At the r2SCAN level, RhMgLiH6 (space group No. 215) shows an electron effective mass m* of 0.51 m_0. At the r²SCAN+rVV10 level, C10H20O6 (space group No. 4) shows an electron effective mass m* of 1.60 m_0.